crystal & symmetry & case & theory & remark & activation energy for diffusion including the vacancy formation energy relative to bulk aluminum [eV] \\
\hline
Ta2AlC & P63/mmc & Os migration by the vacancy mechanism, on Al's site, paired with a vacancy of Al & PBEsol on r2SCAN geometries & the same calculation in r2SCAN missed its lab check; diffusion in real samples may be far faster & 4.09 \\
V2AlC & P63/mmc & W migration by the vacancy mechanism, on Al's site, paired with a vacancy of Al & r2SCAN & this method missed its lab check; diffusion in real samples may be far faster & 4.50 \\